B2 La1 Ru2, thin (010)-oriented layer, approximately 9 Å thick, with Nd on the outermost La sites
functional: GGA-PBEsol
mean nearest-neighbour distance: 2.195 Å
z_max − z_min of the atomic positions: 7.495 Å
distance from a substituted site to the nearest host atom in the film: 2.882 Å

CoPdNi [C2/m], (100) surface, 21.3 Å film
functional: r²SCAN
mean nearest-neighbour distance: 2.452 Å
distance between the top and bottom atomic planes of the slab: 19.55 Å
minimum interatomic distance: 2.288 Å

B1 Pt2, thin (010)-oriented layer, approximately 8 Å thick, with Pd on the outermost Pt sites
functional: GGA-PBEsol
mean nearest-neighbour distance: 2.113 Å
z_max − z_min of the atomic positions: 7.032 Å
distance from a substituted site to the nearest host atom in the film: 2.115 Å

monoclinic Cu1 S1 Sc1 Se1 [C2/m], (110) surface plane, 10.7 Å thick film
functional: HSE06
mean nearest-neighbour distance: 2.356 Å
distance between the top and bottom atomic planes of the slab: 10.02 Å
minimum interatomic distance: 2.254 Å

PdTaF6 [C2/m], sheet, 1 layer
functional: r²SCAN+D3(BJ)
mean nearest-neighbour distance: 1.943 Å
z_max − z_min of the atomic positions: 3.002 Å
cell length a: 4.933 Å
cell length b: 5.809 Å

tetragonal Mo4 Ta1 W4 [I4/mmm], (100) surface plane, 4.7 Å thick film
functional: r²SCAN
mean nearest-neighbour distance: 2.635 Å
distance between the top and bottom atomic planes of the slab: 2.972 Å
minimum interatomic distance: 2.602 Å

MgZn3O4 [I4/mmm], (100) surface, 4.3 Å film
functional: HSE06
mean nearest-neighbour distance: 2.106 Å
distance between the top and bottom atomic planes of the slab: 2.209 Å
minimum interatomic distance: 2.077 Å

hexagonal Ce1 Sn1 [P6₃/mmc], (101̄0) surface plane, 3.8 Å thick film
functional: r²SCAN
mean nearest-neighbour distance: 3.051 Å
distance between the top and bottom atomic planes of the slab: 1.472 Å
minimum interatomic distance: 3.051 Å

PtAg, (10-11) film, about 9 Å thick ({20-21} on the underlying hexagonal axes), with Zn for the outermost Ag
functional: GGA-PBEsol
mean nearest-neighbour distance: 2.647 Å
z_max − z_min of the atomic positions: 8.786 Å
distance from a substituted site to the nearest host atom in the film: 2.525 Å

tetragonal Ni2 Y1 Zn4 [P4₂/mnm], (001) surface plane, 8.0 Å thick film
functional: r²SCAN
mean nearest-neighbour distance: 2.491 Å
distance between the top and bottom atomic planes of the slab: 6.067 Å
minimum interatomic distance: 2.442 Å

orthorhombic Ag2 Ge1 K2 Se4 [Fddd], (001) surface plane, 10.7 Å thick film
functional: HSE06
mean nearest-neighbour distance: 2.627 Å
distance between the top and bottom atomic planes of the slab: 8.160 Å
minimum interatomic distance: 2.358 Å

orthorhombic La3 Ni1 Si3 [Imm2], (010) surface plane, 8.7 Å thick film
functional: r²SCAN
mean nearest-neighbour distance: 2.633 Å
distance between the top and bottom atomic planes of the slab: 6.969 Å
minimum interatomic distance: 2.250 Å

tetragonal Co2 Ni1 Pt1 [I4/mmm], (100) surface plane, 3.6 Å thick film
functional: r²SCAN
mean nearest-neighbour distance: 2.454 Å
distance between the top and bottom atomic planes of the slab: 1.851 Å
minimum interatomic distance: 2.431 Å

Ca4PBr5 [C2/m], (010) surface, 8.3 Å film
functional: HSE06
mean nearest-neighbour distance: 2.819 Å
distance between the top and bottom atomic planes of the slab: 7.000 Å
minimum interatomic distance: 2.689 Å

trigonal Ga2 Pd2 Sc1 Y1 [P3̄m1], (101̄0) surface plane, 11.4 Å thick film
functional: r²SCAN
mean nearest-neighbour distance: 2.661 Å
distance between the top and bottom atomic planes of the slab: 10.18 Å
minimum interatomic distance: 2.467 Å

monoclinic C3 Ti2 Zr2 [C2/m], (001) surface plane, 10.5 Å thick film
functional: r²SCAN
mean nearest-neighbour distance: 2.134 Å
distance between the top and bottom atomic planes of the slab: 8.800 Å
minimum interatomic distance: 2.027 Å

Sr2PdGe2 [C2/m], (010) surface, 6.6 Å film
functional: r²SCAN
mean nearest-neighbour distance: 2.716 Å
distance between the top and bottom atomic planes of the slab: 4.705 Å
minimum interatomic distance: 2.336 Å

orthorhombic As1 Bi1 Sr3 [Pmmn], (100) surface plane, 9.6 Å thick film
functional: HSE06
mean nearest-neighbour distance: 3.135 Å
distance between the top and bottom atomic planes of the slab: 9.189 Å
minimum interatomic distance: 3.066 Å

hexagonal Au1 C2 Si1 Ta4 [P6̄m2], (112̄0) surface plane, 6.3 Å thick film
functional: r²SCAN
mean nearest-neighbour distance: 2.226 Å
distance between the top and bottom atomic planes of the slab: 5.079 Å
minimum interatomic distance: 2.037 Å

orthorhombic Ba1 In5 Ir2 [Immm], (100) surface plane, 10.9 Å thick film
functional: r²SCAN
mean nearest-neighbour distance: 2.763 Å
distance between the top and bottom atomic planes of the slab: 9.517 Å
minimum interatomic distance: 2.593 Å

trigonal Bi2 Ge2 S5 [P3̄m1], freestanding sheet, 1 monolayer
functional: r²SCAN+rVV10
mean nearest-neighbour distance: 2.710 Å
z_max − z_min of the atomic positions: 12.86 Å
cell length a: 3.919 Å

monoclinic Ga5 In1 N6 [C2], (100) surface plane, 9.7 Å thick film
functional: HSE06
mean nearest-neighbour distance: 1.918 Å
distance between the top and bottom atomic planes of the slab: 8.376 Å
minimum interatomic distance: 1.844 Å

NbW [Fd-3m], (111) surface, 18.5 Å film
functional: r²SCAN
mean nearest-neighbour distance: 2.720 Å
distance between the top and bottom atomic planes of the slab: 17.30 Å
minimum interatomic distance: 2.611 Å

tetragonal Ge2 Pd1 Sr1 Zn1 [I4̄m2], (100) surface plane, 4.3 Å thick film
functional: r²SCAN
mean nearest-neighbour distance: 2.610 Å
distance between the top and bottom atomic planes of the slab: 3.305 Å
minimum interatomic distance: 2.484 Å